Computed values

- Hg$_{2}$RhAl$_{3}$ intermetallic (R$\bar{3}$m), external pressure of 10 GPa: DFT-PBEsol bulk modulus 149 GPa
- HfCu$_{4}$Zn intermetallic (F$\bar{4}$3m): DFT-r2SCAN bulk modulus 154 GPa
- TiPtGe (P21/m), on the lattice of VPtGe: SevenNet-l3i5 (machine-learned potential) (remark: doubtful: it relaxed to a cell whose proportions differ from the given one's by over 8%) bulk modulus 127 GPa
- lutetium gold oxide LuAu$_{2}$O$_{4}$ (I4$_{1}$/a): MACE-MPA-0 (machine-learned potential) bulk modulus 153 GPa
- Cd$_{4}$OS$_{3}$ (Pmn2$_{1}$): SevenNet-l3i5 (machine-learned potential) bulk modulus 61 GPa
- calcium titanium fluoride CaTiF$_{5}$ (C2/c): DFT-PBEsol bulk modulus 76 GPa
- Ti$_{3}$Ir intermetallic (P4/mmm): DFT (LDA) bulk modulus 194 GPa
- tantalum cobalt silicide Ta$_{5}$CoSi$_{2}$ (P$\bar{4}$m2): DFT-r2SCAN bulk modulus 213 GPa
- Hf$_{4}$Co intermetallic (Ibam): MACE-MPA-0 (machine-learned potential) bulk modulus 103 GPa
- Sc$_{2}$Ti$_{2}$Ir$_{3}$ intermetallic (R$\bar{3}$m): PET-MAD-S 1.6 (machine-learned potential) bulk modulus 138 GPa
- Ga7PAs4Sb2 (R3m): DFT-PBEsol bulk modulus 64 GPa
- AgNiCuAl (Pmmm): EAM (force field) (remark: doubtful: it relaxed to a cell whose proportions differ from the given one's by over 8%) bulk modulus 119 GPa
- ZrTlAl$_{2}$ intermetallic (P4/mmm): MACE-MPA-0 (machine-learned potential) bulk modulus 88 GPa
- Sr2MgAl3 (Cm): DFT-PBEsol bulk modulus 41 GPa
- ordered Cs$_{0.5}$Rb$_{1.5}$PBr$_{5}$ (Pmm2): DFT-HSE06 bulk modulus 9 GPa
- Ga4SSe5 (C2/m): PET-OMAD-S (machine-learned potential) bulk modulus 40 GPa
- B$_{2}$PAs (I$\bar{4}$2d): GFN1-xTB (tight binding) bulk modulus 157 GPa
- ordered Al$_{4.5}$Ga$_{1.5}$N (P$\bar{3}$m1): DFT-HSE06 bulk modulus 89 GPa
- Zr$_{6}$RuRh intermetallic (I4/mmm): DFT-PBEsol bulk modulus 128 GPa
- In$_{2}$CuAsSe$_{2}$ (I$\bar{4}$m2): DFT-r2SCAN bulk modulus 60 GPa
- RhPS (Pmn2$_{1}$): PET-MAD-S 1.6 (machine-learned potential) bulk modulus 156 GPa
- AlPd$_{2}$Cu intermetallic (P4/mmm): DFT-HSE06 bulk modulus 162 GPa
- calcium copper zinc phosphide Ca$_{3}$Cu$_{2}$Zn$_{2}$P$_{4}$ (P$\bar{3}$m1): PET-OMAD-S (machine-learned potential) bulk modulus 75 GPa
- ordered Cd$_{0.8}$Mg$_{0.2}$S (I$\bar{4}$m2): DFT-PBEsol bulk modulus 61 GPa
- Sc4Co2NiZn (R-3m): DFT-r2SCAN bulk modulus 112 GPa
- Mn$_{5}$Fe$_{3}$ intermetallic (Cmmm): DFT-r2SCAN (remark: doubtful) bulk modulus 111 GPa
- AsFBr2 (Cm, #8), on the lattice of AsFCl2: rev-vdW-DF2 bulk modulus 17 GPa
- TiSiSe (P4/nmm): DFT-PBEsol bulk modulus 122 GPa
- C$_{4}$H$_{4}$N$_{6}$S$_{5}$ (P2$_{1}$/c): rVV10 bulk modulus 23 GPa
- YCoMn intermetallic (Pmma): DFT-HSE06 bulk modulus 127 GPa
- lanthanum nickel titanium oxide La$_{2}$NiTiO$_{6}$ (R$\bar{3}$): CHGNet 0.3.0 (machine-learned potential) (remark: not the ground state) bulk modulus 153 GPa
- orthorhombic Ag2KPSe4 (I222): SevenNet-l3i5 (machine-learned potential) bulk modulus 20 GPa